crystal; symmetry; system; observed; method; remark; result
amorphous Si3N4 surface terminated with 4.3 NH2 and 4.3 NH per nm²; -; etch step (*N)2(*NH)SiF + HF(g) + NH3(g) → (*N)2SiF2 + *NH2 + NH3(g) (HF breaking the Si-N back bond (to *NH), with NH3 as the proton's relay), Si site with initial bond lengths Si-F 1.61 Å and Si-N 1.70, 1.78, 1.82 Å, breaking the 1.70 Å bond, 1.16 nm² cell; -; r2SCAN+rVV10; "one patch of a glass that a learned potential made; one site of one small amorphous model; other bonds change too; the saddle covers only a later part of the step; the saddle may be that of another motion; the surface is metastable, as it has a lower form"; "Si-F distance at the transition state (a bond that the reaction forms) 1.63 Å; N-H bond length at the saddle point, shorter of two new bonds 1.00 Å; transition-state N-H distance, longer of the two bonds made 1.01 Å; scissile F–H bond length in the transition structure 5.94 Å; scissile N–H bond length in the transition structure 5.30 Å; scissile Si–N bond length in the transition structure 2.94 Å"
silicon carbodiimide nitride (Si2CN4); Aea2, no. 41; cobalt replacing silicon (Co_Si); -; r2SCAN; -; "nearest-neighbor Co-N distance (charge state 0) 1.83 Å; off-center displacement of Co (charge state 0) 0.09 Å; nearest-neighbor Co-N distance (charge state -1) 1.85 Å; off-center displacement of Co (charge state -1) 0.15 Å; nearest-neighbor Co-N distance (charge state -2) 1.90 Å; off-center displacement of Co (charge state -2) 0.21 Å"
Al0.75Sc0.25N (wurtzite), Si content 6.25% of cation sites, compensating cation vacancies 2.08% of cation sites; -; (0001) film, -2% biaxial strain, Al32Sc12Si3N48 SQS cell, homogeneous polarization switching via the h-BN-like structure; -; HSE06 on r2SCAN+rVV10 geometries; not checked against measurements; polarization switching barrier 417.3 meV per formula unit
underdense amorphous InGaZnO4 of density 5.53 g/cm³; -; O atom (neighbours Ga at 1.82 Å (which has 4 O), Ga at 1.89 Å (5 O), Zn at 2.01 Å (5 O)), quenched sample no. 6, free of defects, convolved with a 1 eV broadening function, energies calibrated on the observed peak of ZnO; -; r2SCAN with a full core hole; "not checked against measurements; a learned potential made the glass"; oxygen K-shell absorption cross-section σ at the spectrum's only peak 1.24 Mb
clean Ir(111) single-crystal surface; -; ordered monolayer of the amine C6H7N (R-NH2 → RNH2*, R = phenyl), molecules packed at 5.24 per nm², 2 to a cell; -; rev-vdW-DF2; "not checked against measurements; a thicker slab probably binds a little more strongly; not every molecule is bonded to the surface"; "energy of reaction per attached molecule starting from the unfunctionalised substrate and the gas (negative if downhill) -1.00 eV; reaction energy per unit area relative to the uncoated surface and gas-phase molecules (negative = favorable) -5.3 eV/nm²"
ferroelectric o-phase (Pca21) Hf0.5Zr0.5O2 (001) layer between two grounded Ta-terminated TaN (111) contacts; -; 8 cation planes thick, ordered alloy, rock-salt TaN strained to fit the film, abrupt single-domain model, polarization counted from cubic fluorite, with 1/2 O added for each outermost cation at its top interface, polarized toward the top interface, planes counted from the interface that the polarization points away from; -; r2SCAN+rVV10; "not checked against measurements; an electrode reconstructed"; "out-of-plane polar cation–anion displacement in cation layer 2 0.28 Å; out-of-plane polar cation–anion displacement in cation layer 3 0.29 Å; out-of-plane polar cation–anion displacement in cation layer 4 0.29 Å; out-of-plane polar cation–anion displacement in cation layer 5 0.29 Å; out-of-plane polar cation–anion displacement in cation layer 6 0.29 Å; out-of-plane polar cation–anion displacement in cation layer 7 0.29 Å"
hydroxyl-covered (0001) face of alpha-Al2O3 with 15.3 bridged OH groups/nm²; -; "band of the antisymmetric C-H stretch of CH2 bonded to two C (mixed with the antisymmetric C-H stretch of CH2 bonded to C and Si; antisymmetric C-H stretch of CH3 bonded to C; one mode per cell) at the reacting site after the step O-H* + Si(nPr)Cl3 → O-Si(nPr)Cl2* + HCl, cell covering 1.4 square nanometres"; -; rev-vdW-DF2; "not checked against measurements; the product may have lower forms"; IR intensity per cell from the dynamic dipole normal to the surface 11 km/mol
3-atom Fe cluster on TiN(111) terminated by a complete F layer at the positions of the next N layer; -; lowest-lying isomer found, unreacted with the support; -; RPBE; "the same calculation in r2SCAN+rVV10 missed its lab check; rests on an intact structure that is metastable against reacting with the surface; an idealized termination"; "cluster binding energy per atom vs. separated adatoms on the surface (positive = bound) 1.21 eV; energy required to detach a single atom from the cluster onto the bare surface as an isolated adatom 1.97 eV; E_f/atom, referenced to the bulk metal 2.71 eV; energy released per atom on forming the adsorbed cluster from free gas-phase atoms (positive if exothermic) 1.56 eV"
a-HfO2 on monolayer WSe2; -; "O vacancy with added F (charge +1; 0.5 Å into the amorphous HfO2 from the interface; nearest its centre are F at 0.0 Å, Hf at 1.9 Å and O at 2.6 Å) in a stack"; -; PBEsol on HSE06+D3(BJ) geometries; "atoms' shifts narrowly missed their lab check; one small model of the interface; includes a wider rearrangement of the stack; atoms move off their sites"; "initial-state shift in the 4f binding energy of one hafnium atom caused by the defect centered 3.3 Å away 0.03 eV; initial-state shift in the 1s binding energy of one oxygen atom caused by the defect centered 3.4 Å away -0.68 eV; initial-state shift in the 4f binding energy of one hafnium atom caused by the defect centered 3.5 Å away 0.19 eV; initial-state shift in the 1s binding energy of one oxygen atom caused by the defect centered 3.6 Å away 0.13 eV; initial-state shift in the 1s binding energy of one oxygen atom caused by the defect centered 3.7 Å away -0.27 eV; defect-induced initial-state O 1s binding-energy shift averaged over 2 atoms 3.9 Å from the defect center 0.45 eV"
trigonal yttrium oxyfluoride; -; palladium in an interstitial position (Pd_i), under the most favourable growth conditions for the dopant, Δμ_Pd = 0 eV relative to the elemental phase; -; r2SCAN with HSE06 band edges; "a lower state may be missing; not checked against measurements"; "formation energy in the +2 charge state with the Fermi level at the valence band maximum -0.87 eV; formation energy in the +1 charge state with the Fermi level at the valence band maximum 1.28 eV; formation energy in the 0 charge state with the Fermi level at the valence band maximum 4.56 eV; formation energy in the -1 charge state with the Fermi level at the valence band maximum 10.77 eV; formation energy in the -2 charge state with the Fermi level at the valence band maximum 15.84 eV; defect formation energy with E_F halfway between the VBM and CBM 4.56 eV"
Si–O bond cleavage in SiF3-OSiH3 (a cluster model of SiO2) by HF2⁻ in aqueous solution; -; associative pathway, 6 additional explicit waters, etchant concentration 1 mol/L; -; B3LYP-D4/C-PCM; this method missed its lab check; free energy difference at 25 °C between the two points that fix the ωB97M-V barrier (upper minus lower) 28.1 kJ mol⁻¹
o-HfO2 (Pca2₁, polar) with 3.12% of O sites vacant and uncompensated; -; coherent with the polar phase's (111) plane at 0% biaxial strain, in its own energetically preferred orientation, Hf32O62 simulation cell; -; LDA; not checked against measurements; energy difference from the polar Pca2_1 film, E − E_film(Pca2_1) 0.0 meV per formula unit
uncovered (111) face of platinum; -; "In atom (in CH3In; bonded to C, and to 3 Pt of the surface) of reacted InMe3 (split into CH3In (on Pt) and 2 × CH3 (on Pt)), θ = 0.94 nm⁻²"; -; r2SCAN on r2SCAN+rVV10 geometries; other products may be lower; "ground-state Bader charge of In 1.04 e; In Bader charge (core-hole state, incl. hole charge) 1.16 e; Bader electrons gained by the adsorbate upon core-hole creation (overestimates the charge transfer) 0.90"
vacant As site near the boundary between Al2O3 and In0.5Ga0.5As(110); -; 5.0 Å into the In0.5Ga0.5As from interface 1, the upper (110) face of In0.5Ga0.5As against Al2O3, at a site bonded to 2 Ga + 2 In, Fermi level at the VBM of In0.5Ga0.5As, against grey As; -; HISS; "one site in one model; includes a wider rearrangement of the stack; not checked against measurements"; "defect formation energy E_f for q = +1 2.49 eV; defect formation energy E_f for q = -1 4.08 eV"
bare (0001)-oriented slab of hexagonal La2O3; -; "surface O atom (bonded to H and 3 La; 0.5 Å above the adsorbate-free surface's top heavy atom) beside reacted HF (split into F (on La) and H (on O)), θ = 0.83 nm⁻²"; -; HSE06 ΔSCF on r2SCAN+rVV10 geometries; "its lab check passed, but had no case like this; the substrate's O line converged slowly; other products may be lower; a little less sure, as it converged slowly"; oxygen 1s core-electron binding energy shift (ΔCEBE) from the same level in the substrate 2.79 eV
rhodium aluminide (RhAl); Pm-3m, no. 221; zirconium replacing rhodium (Zr_Rh); -; r2SCAN; -; "Zr Bader charge 1.04 e; magnetic moment on the Zr atom 0 μB; defect relaxation volume 12.3 Å^3; closest Zr-Al contact 2.73 Å; closest Zr-Rh contact 2.96 Å"
added Nb atom in a-Zr41Si11N48; -; inserted into the largest voids, then relaxed, average over sites; -; r2SCAN; a learned potential made the glass; "Nb Bader charge at the local minimum 1.26 e; atomic volume of Nb at its relaxed site from Bader analysis 15.8 Å^3; magnetic moment of Nb at its equilibrium site 0 μB; nearest-neighbor distance of Nb in the relaxed structure 2.07 Å"
amorphous In-Zn-O with In:Zn = 1:5; -; "Zn atom (neighbours O at 1.98, 2.02, 2.02 and 2.49 Å; H at 1.71 Å; nearest metal Zn at 3.12 Å; 1.71 Å from the defect) at interstitial H (charge -1; as H on metal; nearest metals Zn at 1.7 Å, In at 1.9 Å, In at 2.8 Å, Zn at 2.8 Å and Zn at 2.9 Å)"; -; r2SCAN; "such values missed their lab check; a learned potential made the glass; usually not the lowest form at this charge"; "⁶⁷Zn quadrupolar coupling constant C_Q 16.1 MHz; EFG tensor asymmetry 0.40"
diamond cubic Si; Fd-3m; Au on Si's site next to interstitial vanadium (V, which isn't a vacancy), charge +1, spin 1/2, about C2v symmetry, nucleus: Si with 4 Si at 2.36 to 2.37 Å, 4.73 Å from the atom with the most spin, mean of 2 alike; -; r2SCAN on HSE06 geometries; "the ground state is unsure; may be spin-contaminated"; atomic spin population (Voronoi partitioning) -0.034 electrons
SiO2(101) (α-cristobalite, 4.9 single silanols/nm²); -; "reaction Si-O-H* + SiH3(NiPr2) → Si-O-SiH3* + HNiPr2 (next cycle's ligand exchange; following O-H* + SiCl4 → O-SiCl3* + HCl and then O-SiCl3* + H2O → O-SiCl2(OH)* + HCl and then O-SiCl2(OH)* + H2O → O-SiCl(OH)2* + HCl and then O-SiCl(OH)2* + H2O → O-Si(OH)3* + HCl; the grafted Si is bonded to one O of the surface), calculated in a cell of 1.63 square nanometers"; -; r2SCAN+rVV10; -; "energy of the slab's highest occupied state with respect to vacuum prior to reaction -7.95 eV; energy of the slab's lowest unoccupied state relative to the vacuum level before reaction -1.39 eV; vacuum-referenced highest occupied level of the reacted slab once any volatile product has desorbed -7.92 eV; E_LUMO − E_vac of the slab after reaction, with any gaseous byproduct removed -1.68 eV"
AlN(0001) surface, elsewhere covered by H; -; "reaction H2O(g) + C2H5* → OH* + C2H6(g) (exchange with a surface group; the molecule's H atom bonds to the surface group's C atom, and the rest of the molecule stays on the surface) at a surface Al atom, H on three top atoms in four, a neighbouring Al bears H, 1.00 nm² cell"; -; transition-state theory on rev-vdW-DF2//r2SCAN+rVV10; "not checked against measurements; the surface rearranged as it relaxed"; "base-10 logarithm of the forward reaction rate constant (s⁻¹) from the adsorbed complex at 1100 °C 9.9; base-10 logarithm of the forward reaction rate constant (s⁻¹) from the adsorbed complex at 1350 °C 10.4; base-10 logarithm of the forward reaction rate constant (s⁻¹) from the adsorbed complex at 1600 °C 10.8"
ZrB2; P6/mmm; F trapped at a vacancy of Zr, F next to 1 B; -; RPBE on rescaled r2SCAN geometries; not checked against measurements; "binding energy of interstitial fluorine to the vacancy excluding ZPE (positive for attraction) 3.17 eV; trapping energy of interstitial fluorine at the vacancy (positive if trapping is favourable, including r2SCAN zero-point energy) 3.20 eV"
solid Pt(C9H12F6NO2)2 (C9H12F6NO2 has SMILES COCCN=C(C)CC([O-])(C(F)(F)F)C(F)(F)F); -; molecular crystal, space group P-1, 1 formula unit per primitive cell, hypothetical packing copied from the Pd analogue; -; r2SCAN+rVV10//rev-vdW-DF2; "the same calculation in rev-vdW-DF2 missed its lab check on differences between like compounds; melting and decomposition are ignored"; "common logarithm of the equilibrium vapor pressure in Pa at 25 °C -12.8; common logarithm of the equilibrium vapor pressure in Pa at 175 °C -2.2; common logarithm of the equilibrium vapor pressure in Pa at 225 °C -0.1; common logarithm of the equilibrium vapor pressure in Pa at 275 °C 1.6; temperature for a sublimation pressure of 1 Torr 567 K"
amorphous phase of In-Ga-Zn-O with 2:1:1 cation stoichiometry; -; "In atom (bonded to 6 O; 3.20 Å from the defect) at interstitial H (charge +1; as a hydroxyl; nearest metals Ga at 2.3 Å, In at 2.6 Å, In at 2.8 Å, Ga at 3.1 Å and In at 3.2 Å)"; -; r2SCAN; "not checked against measurements; a learned potential made the glass; includes a lasting rearrangement of the glass; without the cell's charged background, about 0.2 eV higher per unit of positive charge; with the core hole its sign may differ"; "initial-state ΔBE(In 1s) vs. the In mean in the defect-free film 0.50 eV; In 1s BE shift (initial state only, same atom, defective minus pristine) -0.07 eV"
aluminum phosphide (AlP); F-43m, no. 216; tensile axis ∥ [110], all other σ_ij = 0; -; PBEsol; not checked against measurements; engineering strain corresponding to the ideal tensile strength 20 %
bilayer of a-Hf0.5Zr0.5O2 on top of a-SiO2; -; "Si atom (bonded to 4 O at 1.58 to 1.65 Å; 3.3 Å from the defect's centre; 0.7 Å into the amorphous SiO2 from the interface) at interstitial H (charge -1; 0.5 Å into the amorphous SiO2 from the interface) in a stack"; -; HSE06; "one small model of the interface; includes a wider rearrangement of the stack"; silicon partial atomic charge (IAO scheme, ground state) 1.76 e
gaseous PdCp2⁻; -; doublet, rearranged, anion of: bis(cyclopentadienyl)palladium; -; ωB97X-D3(BJ); -; distance between the closest pair of palladium and carbon atoms 2.227 Å
ZrO2 + 12.5 at.% Al (cation basis), orthorhombic Pbca, antipolar, with 3.12% of O sites empty to balance the dopant charge; -; coherent with the (111) plane of the polar phase at 0% biaxial strain, in its own most stable orientation, one SQS supercell (Zr28Al4O62); -; r2SCAN; not checked against measurements; "shortest cell edge in the pseudocubic setting 5.019 Å; intermediate pseudo-cubic cell parameter 5.086 Å; longest pseudocubic lattice parameter 5.204 Å"
SiC; F-43m; Mo on Si's site at the Si core of the 90° Shockley partial, Burgers vector 1/6⟨112⟩, line along ⟨110⟩, glide plane (111), core structure: glide set, with the double-period reconstruction, one defect per 12.3 Å of line; -; r2SCAN; -; "nearest-neighbor distance of Mo in bulk, q = +1 1.99 Å; q_Löwdin(Mo), bulk, defect charge +1 1.10 e; Hirshfeld magnetic moment of Mo in the bulk in charge state +1 0.74 μB"
cobalt (Co); P6_3/mmc, no. 194; (20-23) face, vicinal, unreconstructed, terrace plane: (10-11), terrace termination: short d_12, edge termination: 2nd lowest PBEsol energy, min. CN: 7 (Co); Co (Fm-3m): mean surface energy 1.95 J/m² (solid at melting point); RPBE on rescaled PBEsol geometries; not checked against measurements; E_surf 2.24 J/m2
bcc Mo Σ13 (431)[-111] symmetric tilt grain boundary containing Pd; -; one segregated atom for every 1.01 nm² of boundary; -; RPBE; only its sign in r2SCAN was checked against measurements; free-surface minus interface segregation energy per solute atom (Rice-Wang, negative = embrittling), with the most stable site on either fracture surface -0.98 eV
amorphous Ga-Zn oxide (Ga:Zn = 2:1); -; "Ga atom (bonded to 4 O; to 5 O without the defect; 3.43 Å from the defect) at interstitial H (charge +1; as a hydroxyl; nearest metals Ga at 2.5 Å, Ga at 2.6 Å, Ga at 2.7 Å, Zn at 2.9 Å and Ga at 2.9 Å)"; -; r2SCAN; "not checked against measurements; a learned potential made the glass; includes a lasting rearrangement of the glass; without the cell's charged background, about 0.2 eV higher per unit of positive charge; with the core hole its sign may differ"; "initial-state ΔBE(Ga 1s) vs. the Ga mean in the defect-free film 0.30 eV; Ga 1s BE shift (initial state only, same atom, defective minus pristine) 0.23 eV"